Calculated properties

BaSc2(P2O7)2 [P-1] by r2SCAN shifted to the HSE06 gap => long-wavelength index of refraction 1.61, high-frequency dielectric constant 2.59, n at 589 nm 1.62, birefringence Δn at long wavelengths 0.027, birefringence at a wavelength of 589 nm 0.028, Abbe value 65
Y₂Se₂S [#71] by r2SCAN+rVV10 shifted to the HSE06 gap => long-wavelength index of refraction 2.49, high-frequency dielectric constant 6.19, n at 589 nm 2.71, birefringence Δn at long wavelengths 0.070, birefringence at a wavelength of 589 nm 0.119, direct absorption onset at α = 1 μm⁻¹ 2.52 eV
CaY₂Se₄ [#10] by r2SCAN+rVV10 shifted to the HSE06 gap => long-wavelength index of refraction 2.43, high-frequency dielectric constant 5.92, n at 589 nm 2.62, birefringence Δn at long wavelengths 0.111, birefringence at a wavelength of 589 nm 0.164, direct absorption onset at α = 1 μm⁻¹ 3.03 eV
BaCu₂TiS₄ [#23] by r2SCAN shifted to the HSE06 gap => long-wavelength index of refraction 2.55, high-frequency dielectric constant 6.50, n at 589 nm 2.87, birefringence Δn at long wavelengths 0.089, birefringence at a wavelength of 589 nm 0.031, direct absorption onset at α = 1 μm⁻¹ 1.73 eV
PdBr2 [C2/c] by r2SCAN+rVV10 shifted to the HSE06 gap => long-wavelength index of refraction 2.40, high-frequency dielectric constant 5.76, n at 589 nm 2.71, birefringence Δn at long wavelengths 0.618, birefringence at a wavelength of 589 nm 0.898, direct absorption onset at α = 1 μm⁻¹ 2.40 eV
palladium sulfite (PdSO₃) [#12] by r2SCAN+rVV10 shifted to the HSE06 gap => long-wavelength index of refraction 2.14, high-frequency dielectric constant 4.59, n at 589 nm 2.27, birefringence Δn at long wavelengths 0.300, birefringence at a wavelength of 589 nm 0.388, direct absorption onset at α = 1 μm⁻¹ 3.04 eV
SrCaGe4 [F-43m] by r2SCAN shifted to the HSE06 gap (remark: The value of refractive_index_at_long_wavelengths lies beyond what a crystal can have, so it's doubtful) => long-wavelength index of refraction 9.34, high-frequency dielectric constant 87.2, n at 589 nm 1.41, direct absorption onset at α = 1 μm⁻¹ 0.37 eV, calculated energy difference ΔE (absorption onset minus band gap) 0.10 eV, direct absorption onset at α = 10 μm⁻¹ 0.65 eV
Ca₂Al₃O₆F [#2] by r2SCAN shifted to the HSE06 gap => long-wavelength index of refraction 1.62, high-frequency dielectric constant 2.64, n at 589 nm 1.64, birefringence Δn at long wavelengths 0.006, birefringence at a wavelength of 589 nm 0.007, Abbe value 63; vs measured: Ca2Al3O6F (hexagonal): refractive index = 1.618 (at 589 nm, along c)